At the r2SCAN level, a Zn atom (bonded to 4 O; to 5 O without the defect; 2.36 Å from the defect) at an O vacancy with one H 3.5 Å away (charge -1; as H on metal; the missing O was bonded to 1 In and 3 Zn; the metals nearest to the vacant site are In at 1.6 Å, In at 1.8 Å, Zn at 2.0 Å, Zn at 3.6 Å and In at 3.9 Å) in amorphous InGaZnO4 (cooled at 270 K/ps) (remark: such values missed their lab check; a learned potential made the glass; metals trap two of the electrons, and in HSE06 such forms are almost never as stable as charge +1; includes a lasting rearrangement of the glass) shows a ⁶⁷Zn quadrupolar coupling constant C_Q of 25.2 MHz and an electric field gradient asymmetry parameter of 0.66.
At the LAK on r2SCAN geometries level, a Zn atom (bonded to 4 O; 3.94 Å from the defect) at an O vacancy holding two H (charge +2; as one H on metal and a hydroxyl; the missing O was bonded to 4 Zn; nearest metals Zn at 1.9 Å, Zn at 2.0 Å, Zn at 2.2 Å, Zn at 2.4 Å and Zn at 2.7 Å) in amorphous oxide of In and Zn in the atomic ratio 1:5 (remark: such values missed their lab check; a learned potential made the glass; the sign means little, as η is near 1) shows a ⁶⁷Zn quadrupolar coupling constant C_Q of 20.6 MHz.
At the LAK on r2SCAN geometries level, a Zn atom (bonded to 4 O; 3.51 Å from the defect) at interstitial H (charge -1; as a hydroxyl; nearest metals Zn at 2.3 Å, Zn at 2.3 Å, Ga at 2.4 Å, Zn at 2.4 Å and Zn at 2.6 Å) in amorphous Ga-Zn oxide (Ga:Zn = 1:5) (remark: such values missed their lab check; a learned potential made the glass; it may ionize in a larger cell; metals trap two of the electrons, and in HSE06 such forms are almost never as stable as charge +1) shows a ⁶⁷Zn quadrupolar coupling constant C_Q of 16.4 MHz.
At the LAK on r2SCAN geometries level, a Zn atom (bonded to 4 O; 2.62 Å from the defect) at an O vacancy with one H 3.3 Å away (charge -1; as H on metal; the missing O was bonded to 2 In and 2 Zn; the metals nearest to the vacant site are In at 1.6 Å, Zn at 1.8 Å, Zn at 2.0 Å, Zn at 2.3 Å and Zn at 3.6 Å) in amorphous oxide with a metal composition of In:Ga:Zn = 5:1:6 (remark: such values missed their lab check; a learned potential made the glass; it may ionize in a larger cell; metals trap two of the electrons, and in HSE06 such forms are almost never as stable as charge +1) shows a ⁶⁷Zn quadrupolar coupling constant C_Q of 23.5 MHz.